DFT results

crystal  space group  method  result
CaCu2F6  #12  r2SCAN shifted to the HSE06 gap  n(589 nm) at 25° from the a axis 1.42; refractive index at 59° from [001] at a wavelength of 589 nm 1.49; RI at 589 nm (along b) 1.58
BaMgPdSn2  #129  r2SCAN  interband contribution to ε_2 at 3 eV 10; interband contribution to ε_2 at 5 eV 5.3
Zr3GeN2  P63/mmc  r2SCAN  ratio of absorption cross-section to particle volume for a small sphere suspended in water at wavelengths of 400 to 700 nm 18 μm²/μm³; ratio of absorption cross-section to particle volume for a small sphere suspended in water at wavelengths of 700 to 1350 nm 3.4 μm²/μm³
Rb2NaTlBr4  #10  r2SCAN+rVV10  VB1–VB2 splitting 0.91 eV
Ca3Mg4  #139  r2SCAN  g(E_F) 0.53 per eV per atom
MgPd6Sb2  #189  r2SCAN  interband contribution to ε_2 at 3 eV 8.9; interband contribution to ε_2 at 5 eV 7.2
Rb2NdPuTe4  #10  r2SCAN+rVV10 shifted to the HSE06 gap  long-wavelength index of refraction 2.40; electronic dielectric constant 5.77; index of refraction at 589 nm 2.69; optical anisotropy Δn in the long-wavelength limit 0.194; Δn(589 nm) 0.370; direct absorption onset at α = 1 μm⁻¹ 2.14 eV
CaGaAlSe4  #125  r2SCAN+rVV10  C11 54.4 GPa; C12 32.0 GPa; C13 19.8 GPa; C33 117 GPa; C44 24.1 GPa; C66 25.4 GPa
MgAuZn  #63  r2SCAN  Zn–Zn nearest-neighbor distance 2.60 Å; nearest-neighbour bond length d(Au–Zn) 2.65 Å; nearest-neighbour bond length d(Mg–Au) 2.81 Å
C16H20INO2  #2  r2SCAN+rVV10 shifted to the HSE06 gap  n(589 nm) at 5° from the a axis 1.67; refractive index n at 41° from [010] (λ = 589 nm) 1.89; refractive index at 30° from [001] at a wavelength of 589 nm 2.82
Pd2Te  Pnma  r2SCAN  g(E_F) 0.49 per eV per atom
Ti6CoIr5  Cmmm  r2SCAN  maximum ρλ over the transport axes 14.0 ×10⁻¹⁶ Ω m²